Simulation summary

Compound  Space group  Case  Theory  Remark  Result
4H-carborundum  P6_3mc, hexagonal  Co interstitial defect (Co_i), most stable configuration on the diffusion path  HSE  the supercell may bias an open shell's anisotropy; not checked against measurements  lowest eigenvalue of the elastic dipole tensor in charge state +1, with the Fermi level at the VBM (positive for lattice expansion) 5.4 eV; middle principal elastic dipole moment at charge +1, Fermi level at VBM (sign convention: positive expands the crystal) 14.6 eV; largest eigenvalue of the defect force-dipole tensor at charge +1, with the Fermi level at the valence band edge (positive when the defect expands the lattice) 14.6 eV
gaseous AsH2(iPr)  -  name: isopropylarsine  ωB97M-V//ωB97X-D3(BJ)  -  As 4p character of the orbital vacated on vertical ionization 64 %; C 2p character of the orbital vacated on vertical ionization 16 %; As 4s character of the orbital vacated on vertical ionization 10 %; H 1s character of the orbital vacated on vertical ionization 8 %; RMS radius of the orbital vacated by vertical ionization 1.8 Å
Mg atom dissolved interstitially in amorphous Al3O3N  -  q = +2 e, averaged over the simulation cells  r²SCAN  a learned potential made the glass  Q_Bader(Mg) at the saddle point of the migration path 1.74 e; total spin magnetic moment at the top of the migration barrier 0 μ_B; nearest-neighbor distance of Mg at the transition state of migration 1.94 Å; deformation energy of the glass at the diffusion transition state 3.70 eV
C atom occupying a grain-boundary interstice in hcp Ru, asymmetric 64° boundary, (8 -9 1 12)/(3 2 -5 -18)  -  site 9 of 106, sorted from most to least stable with an ML potential, 0.8 solute atoms nm⁻²  PBEsol + Landauer transport  the same calculation in r2SCAN missed its lab check on pure metals' clean boundaries  excess specific resistance relative to the clean boundary -0.010 fΩ m²; area-specific resistance 0.682 fΩ m²; R̄ (incident from (8 -9 1 12) grain) 53.0 %; R̄ (incident from (3 2 -5 -18) grain) 54.9 %; area-normalized Landauer conductance 0.7909 ×10¹⁵ S/m²
a-InGaZnO4 (low density, 5.24 g/cc)  -  O atom (bonded to 1 In, 1 Ga and 1 Zn; 3.33 Å from the defect) at interstitial H (charge -1; as H on metal; nearest metals Zn at 1.7 Å, Zn at 1.8 Å, Ga at 3.3 Å, In at 3.5 Å and In at 3.6 Å)  r²SCAN  not checked against measurements; a learned potential made the glass; usually not the lowest form at this charge; includes a lasting rearrangement of the glass; without the cell's charged background, about 0.2 eV higher per unit of positive charge; with the core hole its sign may differ  O 1s binding energy shift in the initial-state approximation, relative to the O mean in the pristine film 0.00 eV; defect-induced initial-state shift in the O 1s binding energy of the same atom 0.16 eV
gas-phase reaction InMe2(NEt2) → InMe2(NHEt) + C2H4  -  -  CCSD(T)//PBE0-D3(BJ)  not checked against measurements  H_TS − H_reactants at 298 K, single step 258.6 kJ mol⁻¹
polar orthorhombic (Pca2_1) HfO2, Al on 6.25% of cation sites, Ti on 3.12% of cation sites, compensating O vacancies on 1.56% of O sites  -  zero external stress, one special quasi-random Hf29Al2TiO63 cell, domain-wall-free switching with interchange of the spacer and polar layers  GGA-PBEsol  the same calculation in r2SCAN+rVV10 missed its lab check; real films switch at far lower fields  forward intrinsic coercive field (maximum-slope estimate from the switching path) 13.4 MV/cm; intrinsic coercive field from the maximum slope of the switching path, backward 10.4 MV/cm
the gas-phase dissociation AsH2(SiMe3) → AsH(SiMe3) + H  -  -  B2GP-PLYP-D3(BJ)//ωB97X-D3(BJ)  not checked against measurements  D_0 3.03 eV
adsorbate-free Mo (110) facet  -  C atom (bonded to 2 H, C and Si) of intact adsorbed Si(nPr)Cl3, areal coverage of 0.89 per square nanometer  r²SCAN ΔSCF on r²SCAN+rVV10 geometries  its lab check passed, but had no case like this; at best metastable, as a reacted form is lower  C 1s binding energy (referenced to the Fermi level, calibrated to one measured line) 284.86 eV
heavily chlorine-doped β-Ga2O3 (C2/m) with dopants occupying 2.78% of the oxygen sites (1.6×10²¹ atoms/cm³)  -  periodically repeated neutral dopants, site with 3 Ga neighbors (1 tetrahedrally coordinated), r2SCAN lattice constants of the pristine host, site symmetry m, no SOC  HSE06 on r²SCAN geometries  not checked against measurements  Fermi energy referenced to the CBM (RBA, dopant-free host, same electron density) 1.371 eV; DOS at the Fermi level in the rigid-band approximation (undoped host, same electron density) 2.2e+21 per eV per cm³
bare (0001) face of cobalt  -  reaction C4H9S* → C4H9* + S* at a full inhibitor layer of butanethiol (bound by BuSH → C4H9S* + ½ H2; 6.1 per nm²), surface cell area 1.47 nm²  r²SCAN+rVV10  other bonds change too  d_TS(S–C) of the bond cleaved in the reaction 2.54 Å; lower bound for the imaginary normal-mode frequency of the first-order saddle point 107 cm-1
D022 HfGa3  I4/mmm  r2SCAN structure  GGA-PBEsol  -  product of bulk resistivity and electron mean free path for current along a, with constant mean free path 14.4 ×10⁻¹⁶ Ω m²; product of bulk resistivity and electron mean free path for current along c, with constant mean free path 16.3 ×10⁻¹⁶ Ω m²; resistivity-mean free path product ρλ in the constant-λ approximation (from the orientationally averaged conductivity) 15.0 ×10⁻¹⁶ Ω m²
OH-terminated amorphous SiO2 (4.1 OH nm⁻²)  -  tricarbonyl(trimethylenemethane)ruthenium adsorbed on a full inhibitor layer of 2,2,6,6-tetramethyl-3,5-heptanedione (enol) (bound by Hthd + OH* → C11H19O2* + H2O; 1.4 per nm²), surface cell area 1.45 nm²  transition-state theory on HSE06-D3(BJ)//r²SCAN+rVV10  not checked against measurements; one patch of a glass that a learned potential made; the reference layer relaxed to a lower form; the slab has a lower form; with estimated vibrations  log10 k_des (k_des in s⁻¹) for desorption of the intact molecule at 150 °C 12.2
reactant complex of the gas-phase abstraction WH2Cp2 + CH3 → WHCp2 + CH4  -  2S+1 = 2  ωB97M-V//ωB97X-D3(BJ)  not checked against measurements; strong spin-orbit coupling is left out  relative enthalpy at 298 K (vs. separated reactants) -5.8 kJ mol⁻¹
monoclinic zirconium(IV) oxide  -  Zr-site Al (Al_Zr), charge 0, spin 1/2, about C1 symmetry, nucleus: O with 3 Zr at 2.03 to 2.18 Å, 2.98 Å from the atom with the most spin  HSE  a lower, rearranged state exists  p-orbital spin population in the atom's PAW sphere 0.017 electrons
amorphous In-Ga-Zn oxide (In:Ga:Zn = 3:2:1)  -  Ga atom (bonded to 5 O; 3.68 Å from the defect) at interstitial H (charge -1; as H on metal; nearest metals In at 1.9 Å, In at 1.9 Å, Zn at 2.7 Å, In at 3.2 Å and In at 3.3 Å)  r²SCAN  not checked against measurements; a learned potential made the glass; usually not the lowest form at this charge; without the cell's charged background, about 0.2 eV higher per unit of positive charge; with the core hole its sign may differ  Ga 1s binding energy shift in the initial-state approximation, relative to the Ga mean in the pristine film -0.21 eV; defect-induced initial-state shift in the Ga 1s binding energy of the same atom -0.11 eV